[r2SCAN+rVV10] AlN(10-10) with one F on each top Al and one H on each top N, after 2.2 N per nm² are each replaced by 3 F, lateral cell area of 0.93 nm² (remark: a rebuilt layer, which a real surface needn't reach; from a provisional projection): mean ICOHP of the intact back bonds to N after the modification (lifted surface Al bonded to 1 F of the added atoms) = -6.31 eV